formula, symmetry, functional, theoretical energy band gap [eV], measured
gallium arsenide GaAs, P4₂/mnm, r²SCAN, 1.00, GaAs (phase not stated): band gap 1.43 eV (E0 gap)